Calculated properties

IrSbP in Pc by r2SCAN+rVV10 => calculated density 10.34 g/cc, energy above the convex hull of competing phases 86 meV atom⁻¹, atomisation energy per atom 5.20 eV/atom